Calculated properties

Crystal; Space group; Case; Functional; Remark; Result
beta-gallium oxide; -; Liᵢ–Fe(Ga), in its lowest form at each charge; r²SCAN; "the supercell may bias an open shell's anisotropy; not checked against measurements"; "formation energy sensitivity to equibiaxial tensile strain in the (001) plane for the defect with charge 0, ∂E_form/∂ε -216 meV/%; dE_f/dε (uniaxial stress ∥ [100], tensile ε > 0, q = 0) -105 meV/%"
alpha-alumina; -; Ge(Al)–C(O), in its lowest form at each charge; DD-r2SCAN; "the supercell may bias an open shell's anisotropy; not checked against measurements"; "formation energy sensitivity to equibiaxial tensile strain in the (001) plane for the defect with charge 0, ∂E_form/∂ε -202 meV/%; strain derivative of the defect formation energy for uniaxial stress along [100] (tensile strain positive), charge state 0, minimum over defect orientations -90 meV/%; rate of change of the formation energy with uniaxial-stress tensile strain along [100], q = 0, highest value over orientations -55 meV/%"
monoclinic hafnium oxide; P2₁/c, no. 14; W(Hf)–Lu(Hf), in its lowest form at each charge; DD-r2SCAN; "the supercell may bias an open shell's anisotropy; not checked against measurements"; "formation energy shift per percent of tensile biaxial (001) strain, q = -1, at EF = EV -78 meV/%; strain sensitivity of the charged-state formation energy at the VBM, q = -1, uniaxial tensile stress along [100], signed per unit tensile strain -68 meV/%"
HZO (HfZrO₄); Pc, no. 7; Y(Hf)–W(Hf), an ordered alloy, in its lowest form at each charge; r²SCAN; "the supercell may bias an open shell's anisotropy; not checked against measurements"; "formation energy shift per percent of tensile biaxial (001) strain, q = -1, at EF = EV -82 meV/%; strain sensitivity of the charged-state formation energy at the VBM, q = -1, uniaxial tensile stress along [100], signed per unit tensile strain 5 meV/%"
monoclinic zirconia; P2₁/c, no. 14; Ti(Zr)–La(Zr), in its lowest form at each charge; HSE; "the supercell may bias an open shell's anisotropy; not checked against measurements"; "formation energy shift per percent of tensile biaxial (001) strain, q = -2, at EF = EV -245 meV/%; strain sensitivity of the charged-state formation energy at the VBM, q = -2, uniaxial tensile stress along [100], signed per unit tensile strain -130 meV/%"
α-quartz silica; P3₂21, no. 154; Cuᵢ–Hf(Si), in its lowest form at each charge; HSE; "the supercell may bias an open shell's anisotropy; not checked against measurements"; "formation energy shift per percent of tensile biaxial (001) strain, q = +2, at EF = EV -87 meV/%; lowest slope of formation energy vs. tensile strain among defect orientations, uniaxial stress along [100], charge +2, Fermi level at the valence band maximum -109 meV/%; max ∂E_form/∂ε for [100] uniaxial stress, tension positive, maximum taken over orientations, charge state q = +2, εF = VBM 20 meV/%"